- gaseous AuCl(C2Me2), C2Me2: 2-butyne: PBE0-D3(BJ) Au-Cl distance (centre to ligand) 2.239 Å, Au-C distance (centre to ligand) 2.127 Å, intrinsic atomic orbital charge on the central Au 0.56 e, Bader charge on the central Au 0.32 e
- gaseous AuCl(thf), thf: tetrahydrofuran: PBE0-D3(BJ) Au-Cl distance (centre to ligand) 2.210 Å, Au-O distance (centre to ligand) 2.099 Å, intrinsic atomic orbital charge on the central Au 0.36 e, Bader charge on the central Au 0.33 e